Crystal  Case  Method  Remark  Configuration coordinate displacement ΔQ for the +3/+2 transition [amu^½ Å]  Largest atom displacement on changing charge state, +3/+2 [Å]
4H-SiC  Mg_Si-B_C pair, in the hh configuration (C on h, Si on h), M = 0 μB (q = +3) and 1 μB (q = +2), metastable structure at q = +2  DFT-HSE06  it has rearranged away from the named sites; the same atoms are lower as another defect; one charge is never the lowest (negative U)  1.30  0.12